Simulation summary

With DFT (r2SCAN), we obtain for Zr2Bi in Cmcm an average volume per atom of 23 Å³/atom.
With DFT (r2SCAN), we obtain for MnPt3Zn2 in P4/mmm a max. atomic-sphere spin moment ms of 4.04 μ_B.
With DFT (r2SCAN), we obtain for Mg2C3 in Pnnm, No. 58 a Pugh ratio (K/G) of 1.95, a longitudinal wave speed cL of 8.50 km s⁻¹, a shear wave velocity of 4.69 km s⁻¹, a mean acoustic wave velocity of 5.23 km s⁻¹, a TD of 670 K and a minimum lattice thermal conductivity of 1.8 W/(m·K).
Calculations on La3Mg7Cu4 in C2/m with DFT (r2SCAN) (remark: metallic, and in good metals electrons carry most of the heat) yield a Pugh ratio (K/G) of 3.89, a longitudinal wave speed cL of 3.86 km s⁻¹, a shear wave velocity of 1.69 km s⁻¹, a mean acoustic wave velocity of 1.91 km s⁻¹, a TD of 201 K and a minimum lattice thermal conductivity of 0.51 W/(m·K).
With DFT (r2SCAN), we obtain for CaPd2P in Pnma, No. 62 a bare intraband plasma frequency ħω_p of 2.47 eV, a minimum unscreened plasma energy over polarizations of 1.74 eV, a lowest plasmon energy of 13.57 eV, an opaque-surface solar absorptance α_sol of 55 %, a visible light transmission (VLT) through a 10 nm film of 34 % and a width of the hyperbolic region of 0.00 eV.
Calculations on Mn4Ir2GaSi in P-4m2 with DFT (r2SCAN) yield an average volume per atom of 13 Å³/atom.
Calculations on MgPtZn in P-6m2, No. 187 with DFT (r2SCAN) yield a ħω_p of 7.32 eV, a Fermi velocity vF (rms) of 11.0 ×10⁵ m/s, a ρλ of 10.3 ×10⁻¹⁶ Ω m², a lowest Drude plasma frequency of 5.09 eV, a maximum plasma frequency of 8.20 eV and a resistivity × MFP along the best axis of 8.39 ×10⁻¹⁶ Ω m².
With r2SCAN+rVV10, we obtain for C12H12O3S in P-1, No. 2 a density of states effective mass for electrons of 6.4 m_0, an effective density of states for electrons at T = 300 K of 4.1e+20 cm^-3, an energy separation between the two lowest conduction bands of 0.07 eV, an effective mass (holes) of 7.1 m_0, a mh* (DOS) of 7.2 m_0 and a VB effective density of states at 300 K of 4.8e+20 cm^-3.
With DFT (r2SCAN), we obtain for CrZn2Al in P4/mmm, No. 123 a wavelength of the dip in reflectivity of 570 nm and a reflectivity at the bottom of the spectral dip of 49 %.
Calculations on Hf3Co8In in P3m1, No. 156 with DFT (r2SCAN) yield a ħω_p of 2.43 eV, a Fermi velocity vF (rms) of 1.79 ×10⁵ m/s, a ρλ of 17.2 ×10⁻¹⁶ Ω m², a lowest Drude plasma frequency of 2.37 eV, a maximum plasma frequency of 2.54 eV and a resistivity × MFP along the best axis of 16.1 ×10⁻¹⁶ Ω m².
Calculations on Ca2MgFeSi4O12 in C2, No. 5 with r2SCAN+U yield an antiferromagnetic transition temperature of 1.5 K, a mean-field transition temperature TMF of 2.3 K, a Curie-Weiss temperature θCW of -1.8 K, a spin-wave bandwidth of 0.33 meV, a fastest spin-wave speed of 0.20 km s⁻¹ and a lowest spin-wave speed c_min of 0.07 km s⁻¹.
With hybrid DFT (HSE06), we obtain for Rb5GdCr4O16 in P2/m, No. 10 a theoretical band gap Eg of 3.9 eV.